DFT results

Formula, Space group, Case, Functional, Normal displacement across the fault (positive for expansion) [Å], Change in electron potential energy across the fault in the direction of the cation face [eV]
InAs (indium(III) arsenide), F-43m, "coherent twin boundary with (111) as the twin plane, rotational twin, εzz = +3% (z normal to the twin plane), with the work term at that fixed stress included", r2SCAN, 0.001, 0.008